Simulation summary

Within ωB97X-D3(BJ), gaseous ClNO2⁺ (doublet, in loosely held pieces, cation of: nitryl chloride) is found to have a d$_{min}$(N–O) of 1.111 Å and an internuclear separation R(N–Cl) of 3.091 Å.

gaseous ClNO2⁻ (doublet, much stretched, anion of: nitryl chloride) was studied in ωB97X-D3(BJ), where its d$_{min}$(N–O) equals 1.199 Å and its internuclear separation R(N–Cl) equals 2.599 Å.